RhPt2Al3 in P4/mmm, (110) surface, 4.1 Å film by optB88-vdW (remark: doubtful: it includes the strain energy of another functional's geometry) -> γ_surf 1.70 J/m^2
cubic intermetallic PtZnIn in #216, (110) face, 8.7 Å thin film by DFT-r2SCAN -> γ_surf 0.98 J/m^2
tetragonal intermetallic NiAu in #129, (101) face, 10.4 Å thin film by DFT-PBEsol -> γ_surf 1.60 J/m^2
tetragonal intermetallic Ti4MoIr3 in #139, (100) face, 4.4 Å thin film by PET-OMAD-S (machine-learned potential) -> γ_surf 2.28 J/m^2
CaNiGe in P4/nmm, (100) surface, 8.3 Å film by SCAN+rVV10 (remark: doubtful: it includes the strain energy of another functional's geometry) -> γ_surf 1.10 J/m^2
orthorhombic IrF4 (iridium fluoride) in #43, (100) face, 14.0 Å thin film by DFT (LDA) (remark: doubtful: it includes the strain energy of another functional's geometry) -> γ_surf 1.24 J/m^2
orthorhombic intermetallic Ti6Co5Cu in #71, (001) face, 6.3 Å thin film by DFT-r2SCAN (remark: doubtful) -> γ_surf 2.25 J/m^2
orthorhombic TiTa2Ge6 (titanium tantalum germanide) in #21, (001) face, 13.5 Å thin film by DFT-r2SCAN -> γ_surf 2.02 J/m^2
tetragonal intermetallic Sr2MgAu in #123, (110) face, 10.8 Å thin film by PET-OMat-S (machine-learned potential) -> γ_surf 0.39 J/m^2
monoclinic intermetallic Ag8Zn2Ga in #12, (110) face, 7.8 Å thin film by r²SCAN+SOC (remark: doubtful: it includes the strain energy of another functional's geometry) -> γ_surf 1.06 J/m^2
InGaSb2 in Pmc21, (110) surface, 11.6 Å film by r²SCAN+SOC (remark: doubtful: it includes the strain energy of another functional's geometry) -> γ_surf 0.43 J/m^2
monoclinic TlFeSe2 (thallium iron selenide) in #12, (100) face, 10.3 Å thin film by N12 (remark: not the ground state; doubtful: it includes the strain energy of another functional's geometry) -> γ_surf 0.10 J/m^2